Simulation summary

compound & space group & method & wavelength (dip in reflectance) [nm] & reflectance (dip in reflectance) [%] \\
\hline
B2 FeCo & Pm-3m & DFT-r2SCAN & 440 & 49 \\